compound  symmetry  system  functional  remark  result
Ca3MgO4  Cmmm, No. 65  +1.6% [001] uniaxial strain  r2SCAN+D3(BJ)  -  strain energy per atom 1.977 meV per atom; stress along the uniaxial loading direction (positive for tension) 3.136 GPa
ordered Mg0.5Cd0.5Te  P-4m2, No. 115  ε_biax = +2.4% in the (001) plane, all other strains zero  PET-OMAD-S+D3(BJ) (machine-learned potential)  -  strain energy per atom 9.851 meV per atom; mean in-plane stress σ∥ (positive = tensile) 1.912 GPa
HfFeNiSi2  I-4m2  -0.8% uniaxial strain along [001]  PET-OMat-S (machine-learned potential)  -  strain energy per atom 0.571 meV per atom; stress along the uniaxial loading direction (positive for tension) -1.689 GPa
CdSnSb2  I-42d, No. 122  -1.2% biaxial strain parallel to (100)  r2SCAN meta-GGA  -  strain energy per atom 1.821 meV per atom; mean in-plane stress σ∥ (positive = tensile) -0.704 GPa
Sr3Sc2O5S  P4/mmm, No. 123  +1.5% biaxial strain parallel to (001)  r2SCAN meta-GGA  -  strain energy per atom 5.363 meV per atom; mean in-plane stress σ∥ (positive = tensile) 3.471 GPa
SnSi5  I-4m2  +3.6% uniaxial strain along [110]  r2SCAN meta-GGA  -  strain energy per atom 10.22 meV per atom; stress along the uniaxial loading direction (positive for tension) 4.186 GPa
In4GaP2Sb3  R3m, No. 160  +2% biaxial strain parallel to (0001)  DFT-LDA  -  strain energy per atom 7.881 meV per atom; mean in-plane stress σ∥ (positive = tensile) 2.124 GPa
AlB7N8  P3m1, No. 156  +0.5% biaxial strain parallel to (0001)  r2SCAN meta-GGA  -  strain energy per atom 0.781 meV per atom; mean in-plane stress σ∥ (positive = tensile) 4.532 GPa
Ag2ZnSiS4  Pc  -2% uniaxial strain along [001]  r2SCAN meta-GGA  -  strain energy per atom 1.362 meV per atom; stress along the uniaxial loading direction (positive for tension) -1.026 GPa
SrLa2S2F4  I4/mmm  +0.5% biaxial strain in the (001) plane  DFT (PBEsol)  -  strain energy per atom 0.418 meV per atom; mean in-plane stress σ∥ (positive = tensile) 0.758 GPa
ScIn2AlN4  Cmmm, No. 65  -2% [001] uniaxial strain  DFT (PBEsol)  -  strain energy per atom 4.846 meV per atom; stress along the uniaxial loading direction (positive for tension) -6.941 GPa
SrPdF6  Fm-3m, No. 225  ε_biax = +3% in the (001) plane, all other strains zero  r2SCAN meta-GGA  -  strain energy per atom 13.78 meV per atom; mean in-plane stress σ∥ (positive = tensile) 3.302 GPa
TiPd2  I4/mmm, No. 139  +2% [100] uniaxial strain  HSE06 hybrid DFT  doubtful  strain energy per atom -3.928 meV per atom
RaS2  C2/c, No. 15  -1.6% biaxial strain parallel to (001)  r2SCAN meta-GGA  -  strain energy per atom 2.523 meV per atom; mean in-plane stress σ∥ (positive = tensile) -0.790 GPa
Al3P2Sb  I-4m2  -2% biaxial strain in the (001) plane  SOGGA  -  strain energy per atom 6.333 meV per atom; mean in-plane stress σ∥ (positive = tensile) -2.232 GPa
alpha-Ca  -  -1.5% [111] uniaxial strain  MEAM (force field)  -  strain energy per atom 0.796 meV per atom; stress along the uniaxial loading direction (positive for tension) -0.392 GPa
monoclinic HfO2  P21/c  +2% uniaxial strain along [001]  r2SCAN meta-GGA  -  strain energy per atom 3.024 meV per atom; stress along the uniaxial loading direction (positive for tension) 4.774 GPa
CdGeN2  I-42d  +1.6% biaxial strain in the (001) plane, other dimensions held  PET-OMat-S (machine-learned potential)  -  strain energy per atom 6.624 meV per atom; mean in-plane stress σ∥ (positive = tensile) 4.731 GPa
brownmillerite Sr2In2O5  Ima2  +1% uniaxial strain along [001]  PET-OMAD-S (machine-learned potential)  -  strain energy per atom 0.587 meV per atom; stress along the uniaxial loading direction (positive for tension) 1.235 GPa
SnBi4S7  P-3m1, No. 164  +2.4% strain along the [11-20] axis, no transverse cell relaxation  r2SCAN+rVV10  -  strain energy per atom 4.231 meV per atom; stress along the uniaxial loading direction (positive for tension) 2.147 GPa
2H-BaNiO3  P63/mmc, No. 194  -0.75% biaxial strain parallel to (10-10)  MACE-MPA-0 (machine-learned potential)  -  strain energy per atom 1.042 meV per atom; mean in-plane stress σ∥ (positive = tensile) -1.631 GPa
Ca4N2ClI  P-6m2  -3% uniaxial strain along [11-20], other dimensions held  DFT (PBEsol)  -  strain energy per atom 7.713 meV per atom; stress along the uniaxial loading direction (positive for tension) -4.205 GPa
BeSe  P42/mnm, No. 136  +2% strain along the [001] axis, no transverse cell relaxation  PET-MAD-S 1.6 (machine-learned potential)  -  strain energy per atom 3.533 meV per atom; stress along the uniaxial loading direction (positive for tension) 3.042 GPa
AcZn2PN4  I-42m  +2.25% biaxial strain in the (100) plane, other dimensions held  r2SCAN+rVV10  -  strain energy per atom 13.18 meV per atom; mean in-plane stress σ∥ (positive = tensile) 7.137 GPa
face-centered tetragonal In  -  -1% [001] uniaxial strain  PBEsol+D3(BJ)  doubtful: the k-mesh, or the interpolation on it, may be too coarse  strain energy per atom 0.505 meV per atom; stress along the uniaxial loading direction (positive for tension) -0.465 GPa
Sn6STe5  P-3m1, No. 164  -4.5% biaxial strain parallel to (10-10)  HSE06 hybrid DFT  doubtful  strain energy per atom 32.37 meV per atom
In3AlP3Sb  Pmm2  +3% biaxial strain in the (100) plane  revTPSS  -  strain energy per atom 16.36 meV per atom; mean in-plane stress σ∥ (positive = tensile) 3.369 GPa
MnP-type NiSi  Pnma  +1% uniaxial strain along [100]  GFN1-xTB (tight binding)  doubtful: it relaxed to a cell whose proportions differ from the given one's by over 8%  strain energy per atom 0.219 meV per atom; stress along the uniaxial loading direction (positive for tension) 0.819 GPa
Se4O9  R-3  -1% biaxial strain in the (0001) plane  rVV10  -  strain energy per atom 1.046 meV per atom; mean in-plane stress σ∥ (positive = tensile) -1.379 GPa
SrBiAsO6  P312  +1.2% biaxial strain in the (0001) plane  BLYP  -  strain energy per atom 2.970 meV per atom; mean in-plane stress σ∥ (positive = tensile) 2.705 GPa
kotulskite (PdTe)  -  -0.5% biaxial strain parallel to (0001)  PET-OMat-S (machine-learned potential)  -  strain energy per atom 0.445 meV per atom; mean in-plane stress σ∥ (positive = tensile) -0.651 GPa
ScInAl2N4  P-4m2  -1.2% biaxial strain in the (100) plane  r2SCAN meta-GGA  -  strain energy per atom 4.147 meV per atom; mean in-plane stress σ∥ (positive = tensile) -4.233 GPa